Calculated properties

In2GaAl3As6 (P3m1), neutral As interstitial, 36-atom cell, from the pure elements
functional: PET-OMat-S+D3(BJ) (machine-learned potential)
formation energy: 2.5 eV

Ca2H3Br (P-3m1), neutral Ca interstitial, 54-atom cell, from the pure elements
functional: MACE-MPA-0 (machine-learned potential)
formation energy: 3.1 eV